{"compound": "Sr2CuO2Br2", "space_group": "I4/mmm, tetragonal", "system": "600 K", "method": "r2SCAN+rVV10", "lattice contribution to the thermal conductivity parallel to a [W/mK]": 2.6, "b-direction phonon thermal conductivity kph [W/mK]": 2.6, "c-axis lattice thermal conductivity [W/mK]": 0.58}
{"compound": "Ba3SrTi4O12", "space_group": "I4mm, tetragonal", "method": "r²SCAN", "remark": "has imaginary modes", "largest imaginary phonon frequency [cm-1]": -106, "maximum phonon frequency [cm-1]": 790}
{"compound": "La4N2Te3", "space_group": "Pnma, orthorhombic", "system": "300 K", "method": "r2SCAN+rVV10", "frequency at 50% cumulative lattice thermal conductivity [cm-1]": 34, "frequency at 90% cumulative lattice thermal conductivity [cm-1]": 314}
{"compound": "BTe", "space_group": "R-3m, rhombohedral", "system": "300 K", "method": "r2SCAN+rVV10", "lattice contribution to the thermal conductivity parallel to a [W/mK]": 76, "b-direction phonon thermal conductivity kph [W/mK]": 76, "c-axis lattice thermal conductivity [W/mK]": 2.9}